Formula; Symmetry; Theory; DOS at the Fermi level [per eV per atom]
Mn₃Ni₂Y; Amm2, orthorhombic; r2SCAN; 0.62
AgBaSr; C2/m, monoclinic; r2SCAN; 0.83
Ba₄PPd; P2/m, monoclinic; r2SCAN+rVV10; 0.45
Pd₂RhTi₃; Pmmm, orthorhombic; r2SCAN; 0.96
Ba₆IrN; C2/m, monoclinic; r2SCAN+rVV10; 0.56
pyrochlore iridate Ir₂Nd₂O₇; -; r2SCAN; 0.20
MnAl3; Pnma; r2SCAN; 0.36